First-principles data

Formula; Symmetry; System; experiment; Theory; Calculated band gap Eg [eV]
ordered Hf0.5Zr0.5O2; #7; -; -; DD-r2SCANH; 6.19
zinc-blende boron phosphide; -; +1.5% shear strain between [110] and [001]; unstrained BP (adamantine, F-43m): band gap = 2.0 eV (300 K); r2SCANh; 1.88
zinc-blende gallium nitride; #216; +2.4% biaxial strain in the (110) plane; unstrained GaN (sphalerite, F-43m): band gap = 3.27 eV; r2SCAN+D4; 1.83
Y3GaSe2; #71; -2% biaxial strain in the (001) plane; -; HSE03; 0.00